First-principles data

We ran RPBE//rev-vdW-DF2 on the MoO(OH)F2/Mo(110) adsorption system (remark: the same calculation in rev-vdW-DF2 missed its lab check) and found that its formation energy taking Mo(s), HF(g), H2O(g) and H2(g) as the reference states is -2.84 eV.
When the F_O defect in amorphous InGaZnO4 with a low mass density of 4.75 g cm⁻³ (O site, d(O–Ga) = 1.86, 1.89 Å and d(O–In) = 2.23 Å in the pristine structure, EF = E_CBM, chemical potentials from ½F2 and ½O2) is calculated with HSE06 (relaxed in HSE06) (remark: a learned potential made the glass; not checked against measurements; one site in one model), the energy of formation for charge state +1 is -0.60 eV and the energy of formation for charge state -1 is 0.13 eV.
We ran r2SCAN+rVV10//rev-vdW-DF2 on the CCHCHCCHC/Ru(10-11) adsorption system (remark: the same calculation in rev-vdW-DF2 missed its lab check) and found that its reaction energy of formation from gaseous CH4 and gaseous H2 is 4.91 eV.
When Rh(CH3C(O)CHC(CH2)O)(CO)2/Rh(111) is calculated with optB88-vdW//rev-vdW-DF2 (remark: the same calculation in rev-vdW-DF2 missed its lab check), the formation energy taking Rh(s), CH4(g), H2O(g) and H2(g) as the reference states is 6.17 eV.
We ran r2SCAN+rVV10//rev-vdW-DF2 on the CH3CHC/Ir(211) adsorption system (remark: the same calculation in rev-vdW-DF2 missed its lab check) and found that its reaction energy of formation from gaseous CH4 and gaseous H2 is 1.89 eV.